Simulation summary

Compound & Space group & Method & Enthalpy of formation [eV per atom] & measured \\
\hline
Ni6V2O9 & P-1 & hybrid DFT (HSE06) & -1.82 & - \\
Ba2MgO2F2 & #139 & DFT (r2SCAN) & -3.25 & - \\
Cs5Ba4Ca10Sn5As4 & #99 & r2SCAN+rVV10 & -0.88 & - \\
santarosaite (copper(II) metaborate) & - & DFT (r2SCAN) & -2.09 & - \\
SrLa23V7O44(CO4) & #6 & hybrid DFT (HSE06) & -3.26 & - \\
GaHf2AsSeS & #115 & DFT (r2SCAN) & -1.19 & - \\
Si2P2H7 & P-1 & DFT (r2SCAN) & -0.01 & - \\
KNi4O8 & #166 & r2SCAN+U+rVV10 & -0.94 & - \\
Lu2Se3 & R-3m & r2SCAN+D4 & -2.02 & - \\
cubic double perovskite strontium aluminum tantalate & - & hybrid DFT (HSE06) & -3.17 & - \\
Hf3VC3N & #214 & DFT (r2SCAN) & -1.15 & - \\
Mg3N2 & R-3c & DFT (r2SCAN) & -0.87 & Mg3N2 (Ia-3): formation enthalpy = -461.2 kJ/mol (298 K) \\
YZrGe2 & #31 & DFT (r2SCAN) & -0.90 & - \\
Ag15Pt2Ir15S32 & #10 & DFT (r2SCAN) & -0.39 & - \\
Ba7Bi2Te4 & P1 & r2SCAN+rVV10 & -1.68 & - \\
Pb3Sc4O12 & #146 & DFT (r2SCAN) & -2.46 & - \\
CuMgHfNb7O21 & P1 & DFT (r2SCAN) & -2.85 & - \\
CsAuO & I4/mmm & DFT (r2SCAN) & -0.95 & - \\
BiNb11Te16 & #6 & DFT (r2SCAN) & -0.47 & - \\
KPd4Pt4Si8 & #75 & DFT (r2SCAN) & -0.58 & - \\
Tl2GeO3 & #9 & DFT (r2SCAN) & -1.31 & - \\
K3PtO4 & #58 & DFT (r2SCAN) & -1.17 & - \\
Hf15N16 & R-3m & r2SCAN+rVV10 & -1.95 & - \\
NaSn30MoSe32 & #8 & r2SCAN+rVV10 & -0.47 & - \\